rhombohedral MgCsH$_{3}$ (R$\bar{3}$m, #166) / r²SCAN / strongest infrared line wavenumber: 680 cm⁻¹ / I$_{IR}$ of the strongest band: 3755 km/mol / sum of infrared (IR) band intensities: 8845 km/mol / highest polar LO phonon frequency: 1205 cm⁻¹